Compound; Symmetry; Case; Method; Remark; Result
MnPtSe₄; C2/m, monoclinic; nanosheet, 1 monolayer; DFT-r2SCAN; not the ground state; EA 5.2 eV
Mg₈Pd₂Sn₃(100) surface; Cmmm, orthorhombic; film 8.7 angstroms in thickness; DFT-r2SCAN; -; "nearest-neighbor distance averaged over all atoms 2.779 Å; slab thickness between the outermost nuclei 8.090 Å; shortest nearest-neighbor distance 2.680 Å"
Fe₄Ni(101̄1) surface; R3̄m, rhombohedral; film 8.4 angstroms in thickness; DFT (LDA); -; "N(E) within ~0.2 eV of E_F 1.204 states/eV per atom; spin polarization near the Fermi level -68.43 %; largest single-site spin moment (m_max) 2.951 Bohr magnetons"
AlAuTa₂(110) surface; P4mm, tetragonal; film 6.0 angstroms in thickness; DFT-r2SCAN; -; "nearest-neighbor distance averaged over all atoms 2.711 Å; slab thickness between the outermost nuclei 4.332 Å; shortest nearest-neighbor distance 2.642 Å"
GaPt₂Sc₂; Immm, orthorhombic; Ge replacing Ga, sublattice concentration 1/6; DFT-r2SCAN; -; N(E) within ~0.4 eV of E_F 0.610 states/eV per atom
Ge₂PtTi₆(101̄0) surface; P6̄2m, hexagonal; film 18.6 angstroms in thickness; DFT-HSE06; -; calculated VBM–CBM gap 0.0 eV
As₈Ge₃SiZn₄; C2, monoclinic; -; SevenNet-l3i5 (machine-learned potential); -; "shear modulus (VRH average) 19.59 GPa; isotropic Young's modulus in the Voigt–Reuss–Hill (VRH) scheme 52.86 GPa; highest Γ-point phonon frequency of the simulation cell 308.5 1/cm; ZnGeAs₂–ZnSiAs₂ mixing energy (Ama2 endmembers as reference) -0.058 meV/atom; ν (Hill average) 0.349; polycrystalline P-wave velocity 4.150 km s⁻¹"
AlAsGaN(110) surface; P222₁, orthorhombic; film 10.7 angstroms in thickness; TM; -; ionisation energy 4.8 eV